Computed values

DFT-PBEsol predicts that HfZr₂S₆ (P-3m1) has a calculated band gap of 0.00 eV.
DFT-r2SCAN predicts that TiMo₂Si₃Ge₃ (C2) (-1.2% uniaxial strain along [010]) has a longest distance from Si to its first shell of neighbours of 2.817 Å and a mean transverse strain of 0.193 %.